| Compound | Space group | Method | Result |
|---|---|---|---|
| Fr3Lu(PO4)2 | #164 | r2SCAN meta-GGA | volume 18 Å³ per atom |
| ordered KZnAs0.5P0.5 | #187 | r²SCAN+rVV10 | E(VB) − E(VB−1) 0.00 eV |